According to hybrid DFT (HSE06), the Ag_Hf defect in m-hafnium oxide (remark: less sure for a partly filled d or f shell; the host's gap may be too narrow) has a transition level above valence band (-1/-2) of 2.09 eV, a transition level below conduction band (-1/-2) of 3.60 eV, a transition level above valence band (-2/-3) of 2.92 eV and a transition level below conduction band (-2/-3) of 2.76 eV. At the ωB97M-V/SMD//B3LYP-D4 level, the cleavage of the Ti–O bond by HF in water for the TiF3-OTi(OH)3 cluster model of TiO2 (extra explicit waters: 3, etchant: 1 M, path: new group binds to the metal first) (remark: this method missed its lab check; includes the metal's uptake of water; the metal may hold too few waters; forms with a further bridge, which can be much lower, were left out) shows an electronic energy of the reactant complex relative to the separated reactants of -78.1 kJ/mol, an electronic energy of the first transition state relative to the separated reactants (Ti-F forms and 2 H transfers) of -62.6 kJ/mol, an electronic energy of the intermediate relative to the separated reactants (with the bond whole and a new group other than water on the metal) of -138.0 kJ/mol and an electronic energy of the product complex relative to the separated reactants of -117.0 kJ/mol.